Calculated properties

Sc2AlN3 (P-3m1), +1.6% uniaxial strain along [0001], other dimensions held
functional: GGA-PBE
elastic strain energy: 3.520 meV atom⁻¹
uniaxial stress σ (positive in tension): 7.331 GPa

orthorhombic SnHf2GeO8 (Cmmm), +0.5% biaxial strain in the (001) plane
functional: MACE-MPA-0 (machine-learned potential)
elastic strain energy: 0.566 meV atom⁻¹
mean in-plane stress (negative in compression): 1.514 GPa

monoclinic Cd4SSe2Te (Pm), -2% biaxial strain in the (001) plane
functional: GGA-PBEsol
elastic strain energy: 5.331 meV atom⁻¹
mean in-plane stress (negative in compression): -1.362 GPa

SnGeS3Se (Ima2), +3% biaxial strain in the (001) plane
functional: GGA-PBE
elastic strain energy: 10.40 meV atom⁻¹
mean in-plane stress (negative in compression): 2.221 GPa